Computed values

With r²SCAN, we obtain for PSSc₄Te₂ (space group P2/m) a plasma frequency of 3.16 eV, a rms Fermi velocity of 4.33 ×10⁵ m/s, a resistivity times mean free path of 22.5 ×10⁻¹⁶ Ω m², a lowest plasma frequency of 1.91 eV, a highest plasma frequency of 3.75 eV and a resistivity times mean free path along best axis of 16.5 ×10⁻¹⁶ Ω m².

With r²SCAN, we obtain for BiIn₃K₄O₈ (space group R3̄m) a hole mass (in the ab plane) of 1.6 m_e and a hole mass (along c) of 6.4 m_e.

Calculations on Cd₄Pt (space group Im3̄m) with r²SCAN yield a plasma frequency of 2.57 eV, a rms Fermi velocity of 5.30 ×10⁵ m/s and a resistivity times mean free path of 40.7 ×10⁻¹⁶ Ω m².

With r²SCAN, we obtain for Ag₂Yb (space group I4/mmm) a mean interband ε2 from 800 to 2500 nm of 31.

With r²SCAN+rVV10, we obtain for AsLa₄RhTe₂ (space group P2/m) a density of 6.60 g/cm³.

With r²SCAN+U shifted to the HSE06 gap, we obtain for Mn₂Nb₃O₁₂V (space group Pc) a refractive index at 589 nm (perpendicular to the bc plane) of 2.52, a refractive index at 589 nm (along b) of 2.60 and a refractive index at 589 nm (along c) of 2.73.

Calculations on ordered YAlSn₀.₅Si₀.₅ (space group Amm2) with r²SCAN yield a resistivity times mean free path along worst axis of 33.2 ×10⁻¹⁶ Ω m².

With r²SCAN+rVV10, we obtain for Cs₂Cu₂Sb₂Se₅ (space group P1̄) an electrons per atom (filled shells, Sb 5p) of 2.7, an electrons per atom (filled shells, Se 4p) of 4.8 and a band centre from the valence band top (filled shells, Se 4p) of -3.04 eV.

Calculations on Sr2Pt4CuGe3 (space group P-4m2) with r²SCAN yield a calculated band gap of 0.00 eV.

Calculations on CdInCrS4 (space group Imma) with r²SCAN yield a mean Bader basin volume (Cd) of 20.7 Å³, a mean Bader basin volume (In) of 14.9 Å³, a mean Bader basin volume (Cr) of 10.1 Å³ and a mean Bader basin volume (S) of 25.9 Å³.

Calculations on Zn2MnF6 (space group R3) with r²SCAN+U yield a magnetisation of 0.50 T.

With r²SCAN, we obtain for Ni₂P₂Tb (space group I4/mmm) a mean Bader charge (Tb) of 1.63 e, a mean Bader charge (Ni) of -0.04 e and a mean Bader charge (P) of -0.78 e.